formula, case, theory, net spin on the atom (in its Voronoi cell) [electrons]
w-AlN, "Y-for-Al substitution adjacent to the N self-interstitial (Y_{Al}–N_{i}), charge +2, spin 1/2, about C1 symmetry, nucleus: Y with 6 N at 2.11 to 3.10 Å, part of the defect, 2.35 Å from the atom with the most spin", PBEsol on HSE06 geometries, 0.015